Computed values

| formula | case | method | effective coordination number of manganese | mean interatomic distance from Mn to its bonded neighbors [angstrom] | effective coordination number of hafnium | mean interatomic distance from Hf to its bonded neighbors [angstrom] | effective coordination number of zirconium | mean interatomic distance from Zr to its bonded neighbors [angstrom] |
|---|---|---|---|---|---|---|---|---|
| monoclinic (P21/c) Hf0.5Zr0.5O2 with Mn on 9.38% of the cation sites and compensating vacancies on 4.69% of the O sites | stress-free, one quasi-random Zr15Hf14Mn3O61 cell | r²SCAN+rVV10 | 5.7 | 2.161 | 6.5 | 2.113 | 6.5 | 2.135 |